Simulation summary

1. PbHgSeTe in #160, under an applied pressure of 1.5 GPa: DFT (r2SCAN) atomic volume 28.1 Å³ per atom
2. Rb2TaCl6 in #225: DFT (PBEsol) D(EF) 1.318 states/eV per atom, Hill-averaged shear modulus GH 8.21 GPa, Young's modulus (Voigt–Reuss–Hill average) 20.68 GPa, elastic stiffness coefficient c11 21.99 GPa, elastic stiffness coefficient c12 10.53 GPa, elastic stiffness coefficient c44 10.44 GPa